DFT results

crystal, symmetry, system, observed, method, result
CaZrTi2O7, P-1, -, -, r²SCAN+rVV10, maximum acousto-optic figure of merit M_2 for longitudinal waves 1.14 10⁻¹⁵ s³/kg; highest value of the Brillouin figure n⁷p²/(ρv) 113.4 10⁻⁹ m² s/kg; pressure coefficient of the mean refractive index 0.97 10⁻³ per GPa; max. stress optical coefficient (SOC) 6.50 per TPa
cubic RaB6, "Pm-3m, no. 221", -, -, Boltzmann equation in r²SCAN, off-diagonal share of the lattice thermal conductivity at 300 K from r2SCAN Boltzmann transport 0.34 %; ratio of maximum to minimum directional lattice thermal conductivity at 300 K from the Boltzmann transport equation with the r2SCAN functional 1.00; smallest principal value of the lattice thermal conductivity tensor at 300 K from the Boltzmann transport equation with r²SCAN 46.64 W/mK; r2SCAN Boltzmann-equation mean phonon linewidth relative to frequency at 300 K 0.33 %; mean phonon thermal conductivity at 300 K calculated with the r2SCAN functional 46.6 W/mK
RbSc(SO4)2, P-3m1, -, -, r²SCAN+rVV10, enthalpy of formation -2.24 eV/atom
CsCu3TiSe4, P2, -, -, r²SCAN+rVV10, enthalpy of formation -0.86 eV/atom
chalcopyrite CdSiP2, -, -, -, r²SCAN+rVV10, "largest eigenvalue of κ_lat (r2SCAN, phonon BTE, T = 300 K) 13.15 W/mK"
monoclinic Co2Fe8Si, "C2/m, no. 12", -, -, r2SCAN meta-GGA, net spin moment 2.21 μB/atom
Au4Tl2Sb, P-1, -, -, r2SCAN meta-GGA, net spin moment 0.00 μB/atom
Zn2SiTe4, I-42m, -, -, r2SCAN meta-GGA, highest directional κ_L at 300 K (r2SCAN) 6.95 W/mK
monoclinic GeV3O9, "Cc, no. 9", -, -, Boltzmann equation in the hybrid HSE06, "fractional contribution of the wave-like channel to κ_ph at T = 300 K (BTE, HSE06 force constants) 39.36 %; mode-averaged relative phonon linewidth ⟨Γ/ω⟩ (HSE06 + BTE, 300 K) 4.28 %"
tetragonal MoTa5, "P4/mmm, no. 123", -, -, "r²SCAN, Reuss's bound at 300 K", Reuss bulk modulus K_R at 300 K (r2SCAN) 207.4 GPa
tetragonal InCd6, "P4/mmm, no. 123", -, -, r2SCAN meta-GGA, average volume per atom 23.7 A^3/atom
NaNbS2, P63/mmc, -, -, r2SCAN meta-GGA, high-frequency dielectric constant ε_∞ (r2SCAN) 10.60
Al3BC3, P63/mmc, -, -, r²SCAN+rVV10, enthalpy of formation -0.21 eV/atom
cubic IrBiS, "P213, no. 198", -, -, perturbation theory (r²SCAN), high-frequency dielectric constant ε_∞ used in the AMSET calculation 19.4
monoclinic In2Mg3Se6, "C2/m, no. 12", temperature: 300, -, r2SCAN meta-GGA, "largest eigenvalue of κ_lat (r2SCAN, phonon BTE, T = 300 K) 1.38 W/mK; isotopically pure average lattice thermal conductivity at 300 K (r2SCAN, BTE) 1.18 W/mK; fractional four-phonon contribution to the inverse lifetime of heat-carrying phonons at 300 K from Boltzmann transport theory at the r2SCAN level 9.2 %; κ-weighted median phonon MFP (r2SCAN, BTE, 300 K) 11.9 nm; κ_lat along the a axis at 300 K from the phonon Boltzmann equation in r2SCAN 1.12 W/mK; lattice thermal conductivity along the b axis at 300 K (BTE, r2SCAN) 1.03 W/mK"
double perovskite Ba2MnWO6, Fm-3m, -, -, an independent-particle absorption spectrum (r²SCAN+U), maximum theoretical power conversion efficiency (PCE) of a solar absorber layer 100 nm thick 3.2 %
tetragonal In6PtK, "P4/mmm, no. 123", -, -, r2SCAN meta-GGA, enthalpy of formation -0.36 eV/atom
tetragonal In3Fe, "P42/mnm, no. 136", -, -, HSE06 hybrid DFT, computed energy band gap 0.00 eV
spinel Ti2LiO4, "Fd-3m, no. 227", -, -, r2SCAN meta-GGA, spectral width of the transparent region above the lowest plasmon frequency 2.62 eV; width of the hyperbolic energy window 0.00 eV; C* (CIE L*C*h) 17; L* 30; a* (redness/greenness) -6; colour coordinate b* -16
Ba2CdAs2, Cmc21, (130) surface, -, r2SCAN meta-GGA, ionization potential (IP) 3.24 eV
Mg2ZrCu, I4/mmm, (116) surface, -, r2SCAN meta-GGA, work function 3.66 eV
hexagonal close-packed Zn, -, -, -, "phonons alone in r²SCAN, at 300 K", "r2SCAN electron mean free path at 300 K, including any spin-orbit correction 16.8 nm; ρ_ph(300 K) from r2SCAN with any SOC correction 6.09 μΩ·cm"
orthorhombic ordered W0.5Mo0.5C(001) slab, "Pmm2, no. 25", -, -, r2SCAN meta-GGA, γ_surf 3.52 J/m²
triclinic Y3BaF11, "P-1, no. 2", -, -, TASK, "computed E_g,dir^TASK − E_g,fund^TASK 0.02 eV"
WC-type ZrSe, P-6m2, -, -, r2SCAN meta-GGA, computed energy band gap 0.00 eV
tetragonal Sn2Ag2Sr, "I4/mmm, no. 139", -, -, r²SCAN+rVV10, calculated density 7.13 g/cc; formation energy with respect to competing phases -9 meV atom⁻¹; energy of cohesion 3.44 eV/atom; total DOS at the Fermi energy 0.31 per eV per atom
K3AlTe3, P21/c, -, -, HSE06 hybrid DFT, average volume per atom 39.7 A^3/atom
tetragonal Ta5Ra2O9, "P4/mmm, no. 123", -, -, r2SCAN meta-GGA, shear modulus 126 GPa; tensile modulus 312 GPa
orthorhombic CuPdSr, "Pnma, no. 62", -, -, r2SCAN meta-GGA, enthalpy of formation -0.34 eV/atom
monoclinic ZrLi2O3, -, -, formation enthalpy = -1760.2 kJ/mol (298.15 K), r2SCAN meta-GGA, enthalpy of formation -2.96 eV/atom
rock-salt HfN, Fm-3m, -, -, "PBEsol, harmonic", "lowest non-acoustic phonon frequency at Γ using the PBEsol functional (negative values denote imaginary modes) 503 cm-1; GGA-PBEsol frequency of the top Gamma-point phonon excluding the LO shift 503 cm-1; minimum phonon wavenumber over wave vectors that double the unit cell (DFT-PBEsol, negative when imaginary) 122 cm-1; most negative imaginary-mode wavenumber calculated with the PBEsol functional (0 if none) 0 cm-1; upper edge of the PBEsol phonon spectrum 551 cm-1; mean vibrational frequency calculated with the PBEsol functional 323 cm-1"
monoclinic CdSb2F8, "C2/m, no. 12", -, -, "HSE06 with spin-orbit coupling where it matters, at 300 K", electron density-of-states effective mass (HSE06) 3.00 m_e